Calculated properties

Q: What does HISS give for orthorhombic TiHfGaAl [Pmmm, #47]?
A: The transverse speed of sound in a polycrystal is 3.297 km/s and the elastic Debye temperature is 421.3 K.

Q: What does DFT (PBEsol) give for trigonal BaIn₂H₂ [P-3m1, #164]?
A: The bulk modulus is 38 GPa.

Task: estimate the r2SCAN meta-GGA result for tetragonal V₂SiO₅ [I4₁/amd, #141].
Answer: largest spin moment on one atom 1.675 μB

Task: estimate the DFT (PBEsol) result for rhombohedral La₂Cu [R-3m, #166].
Answer: volume 27.2 Å³/atom

Task: estimate the r2SCAN meta-GGA result for MgIn2Se2Te2 [C2].
Answer: computed band gap 1.55 eV

Task: estimate the DFT (PBEsol) result for rhombohedral Ba₂AgN [R3m, #160] (remark: doubtful).
Answer: static permittivity 29.1

Task: estimate the DFT (PBEsol) result for hexagonal LaAu₂Zn₃ [P6/mmm, #191] (using the LaRh₂Zn₃ cell parameters).
Answer: density of states within about 0.2 eV of the Fermi level 0.528 states/eV per atom, Drude plasma energy (mean over directions) 5.721 eV, Drude plasma energy (in the basal plane) 5.103 eV, Drude plasma energy (along c) 6.790 eV, resistivity times mean free path, ρλ (mean over directions) 10.54 10⁻¹⁶ Ω m² and resistivity times mean free path, ρλ (in the basal plane) 12.40 10⁻¹⁶ Ω m²

Task: estimate the r2SCAN meta-GGA result for monoclinic SrCaN₄ [C2, #5].
Answer: energy of formation -0.61 eV/atom